Compound	Space group	System	Functional	Result
titanium nitride	Fm-3m, no. 225	osmium interstitial migration	r²SCAN	Bader charge on Os at the saddle point 0.00 e; Os magnetic moment at the saddle point 0 μB; saddle-point relaxation volume 26.0 Å^3; d_min(Os-N) at the TS 1.91 Å; d_min(Os-Ti) at the TS 2.03 Å
iridium monosilicide	Pnma, no. 62	osmium interstitial migration, c > a > b	r²SCAN	Bader charge on Os in the most stable configuration -1.47 e; local magnetic moment on Os in the most stable configuration 0 μB; relaxation volume Ω_rel of the lowest-energy state 21.2 Å^3; shortest Os–Si interatomic distance in the most stable configuration 2.29 Å; shortest Os–Ir interatomic distance in the most stable configuration 2.55 Å
palladium silicide	P-62m, no. 189	osmium interstitial migration	r²SCAN	Bader charge on Os at the saddle point -0.96 e; Os magnetic moment at the saddle point 0 μB; saddle-point relaxation volume 27.8 Å^3; d_min(Os-Si) at the TS 2.32 Å; d_min(Os-Pd) at the TS 2.62 Å